Calculated properties

| crystal | case | method | remark | est. post-escape outward K.E. of HfCl(OH)3 (recoil energy 13.71 eV) [eV] |
|---|---|---|---|---|
| a-HfO2 with OH at 6.7 per nm², then chlorine-substituted (Cl for OH, 1.7 per nm²) | recoil ejection of HfCl from the surface, kick along the outward normal to the group HfCl as a whole with ligands that it shared with its neighbours, which has 6 Hf-O and 1 Cl-Hf bonds to the surface and whose Hf lies 3.57 Å below the highest atom, 1.19 nm² cell at 0 K | r2SCAN molecular dynamics | not checked against measurements; may be off, as the trajectory didn't conserve energy well; a learned potential made the glass | 0.77 |